Simulation summary

According to DFT-HSE06, a neutral Ar interstitial in Ca5P3H (space group P63/mcm) (36-atom cell) has a calculated largest gap near EF of 1.530 eV and a calculated HOMO-LUMO gap of 1.530 eV.
At the DFT (LDA) level, pyrite-type palladium pernitride (remark: doubtful: the k-points may have missed a band edge, or a crossing of bands) shows a calculated largest gap near EF of 0.503 eV and a calculated HOMO-LUMO gap of 0.503 eV.
According to SOGGA, the neutral point defect B_i in BaRuRhP2 (space group I-4m2, No. 119) (25 atoms per supercell, pure elements as reference) (remark: doubtful: it includes the strain energy of another functional's geometry) has an energy of formation of 0.97 eV.
At the rev-vdW-DF2 level, a (101) slab of Pt3Ga (space group I4/mcm, No. 140) (d_slab = 4.5 Å) (remark: doubtful: it includes the strain energy of another functional's geometry) shows a surface energy γ of 1.80 J/m².
At the N12 level, HfGaS (space group P4/nmm, No. 129) shows a density of states within about 0.4 eV of the Fermi energy of 0.367 states/eV per atom.
At the DFT-PBEsol level, the neutral point defect V_Zn (8-fold site) in Sr3Zn8Ga3 (space group P-1, No. 2) (28 atoms per supercell) shows a density of states within about 0.4 eV of the Fermi energy of 0.441 states/eV per atom.
At the r²SCAN+D3(BJ) level, the point defect S_Cl (site 2 of 3) in La2H2Cl3I (space group P3m1, No. 156) (substitution level 1/12) shows a net μ_spin per cell of 1 Bohr magnetons and a largest single-site spin moment (m_max) of 0.725 Bohr magnetons.
At the r²SCAN+D3(BJ)-ATM level, Hf3ZrS6Se2 (space group Pm, No. 6) shows a calculated largest gap near EF of 1.070 eV and a calculated HOMO-LUMO gap of 1.070 eV.
According to DFT-HSE06, ScRhNi2B (space group P4/mmm, No. 123) has a density of states within about 0.4 eV of the Fermi energy of 0.458 states/eV per atom.
At the DFT-r2SCAN level, the point defect Ge_P (site 1 of 3) in Ga6Al2N5P3 (space group Pm, No. 6) (substitution level 1/6) (remark: doubtful) shows a substitution energy of 1.69 eV.
According to PBEsol+D3(BJ), the neutral point defect Li_Sb in NaLi2Sb (space group Fm-3m, No. 225) (32 atoms per supercell, pure elements as reference) (remark: doubtful: it includes the strain energy of another functional's geometry) has an energy of formation of 3.69 eV.
According to DFT-HSE06, SnGe2ZnO4 (space group Pm) has a calculated band gap of 1.79 eV.
According to OFR2, a (110) slab of V8Al (space group I4/mmm, No. 139) (d_slab = 18.9 Å) (remark: doubtful: it includes the strain energy of another functional's geometry) has a surface energy γ of 2.93 J/m².
According to DFT-r2SCAN, the (010) surface of CaH2F4 (space group Fddd) (5.0 Å film) has an ionization potential (IP) of 9.41 eV.
According to DFT-PBEsol, a (100) slab of Rb2NaMnF6 (space group I4/mmm, No. 139) (d_slab = 5.9 Å) has a calculated band gap of 1.14 eV.
At the DFT-PBEsol level, a (11-20) slab of BaCdOPo (space group P63mc, No. 186) (d_slab = 8.9 Å) shows an EA of 2.85 eV.
According to HISS, the neutral point defect v_S (next to 1 Nb and 2 V) in a sheet of VMoNbS6 (27 atoms per supercell) (remark: doubtful: the k-points may have missed a band edge, or a crossing of bands) has a calculated largest gap near EF of 0.713 eV and a calculated HOMO-LUMO gap of 0.713 eV.
According to DFT-r2SCAN, Y3Sc5N8 (space group C2/m, No. 12) has a cell parameter a of 21.56 Å, a unit-cell parameter b of 3.289 Å and a unit-cell parameter c of 5.710 Å.
According to DFT-r2SCAN, TiTa5Ni2 (space group P-4m2) has a ΔHf of -0.11 eV atom⁻¹.
According to MACE-MPA-0 (machine-learned potential), a neutral Se interstitial in Cr3GaTiSe8 (space group R3m) (26-atom cell, from the pure elements) has an energy of formation of 1.76 eV.
According to DFT-r2SCAN, the neutral point defect V_In (site 1 of 5) in In5GaAl2As8 (space group Pm, No. 6) (32 atoms per supercell) has an average outward displacement of the defect's nearest neighbors of -0.231 Å and a max. displacement of host atoms of 0.329 Å.
According to DFT-r2SCAN, CrIr3Ru2 (space group Amm2) has a V/N of 13.6 A^3/atom.
According to DFT-PBEsol, the point defect Cl_S (next to 1 Mo and 2 W) in a sheet of WMoS2Te2 (substitution level 1/12) (remark: doubtful) has a work function of 3.26 eV.
At the DFT (LDA) level, Ba2CaPd3Bi4 (space group P-4m2, No. 115) shows a density of states within about 0.4 eV of the Fermi energy of 0.475 states/eV per atom.
At the DFT-PBEsol level, the (010) surface of LaYCo2 (space group Amm2) (10.0 Å film) shows a surface energy γ of 1.41 J/m².
At the DFT-PBEsol level, Cd2Hg2STe3 (space group R3m, No. 160) (remark: without LO-TO splitting) shows an ω_max(Γ) of 261 cm^-1.
At the vdW-DF-C09 level, the point defect Sn_Mg in lithium niobate-type magnesium titanate (substitution level 1/8) shows a substitution energy of 4.68 eV.
According to SCAN+rVV10, the neutral point defect Zn_Hf in MgZnHfO4 (space group Imma, No. 74) (28 atoms per supercell) has a net μ_spin per cell of 2 Bohr magnetons and a largest single-site spin moment (m_max) of 0.250 Bohr magnetons.
At the BEEF-vdW level, Ti3W4 (space group R-3m, No. 166) shows a density of states within about 0.2 eV of the Fermi energy of 1.141 states/eV per atom.
According to DFT-r2SCAN, the point defect O_Cl (next to 1 Au) in Cs2CuAuCl6 (space group I4/mmm, No. 139) (substitution level 1/18) has a substitution energy of 1.27 eV.
According to HISS+SOC, BaRh2Zn (space group R3m) has a calculated band gap of 0.00 eV.
At the DFT-HSE06 level, the neutral point defect V_S (site 1 of 2) in Zn4S2SeTe (space group P3m1, No. 156) (32 atoms per supercell) shows a calculated HOMO-LUMO gap of 0.706 eV.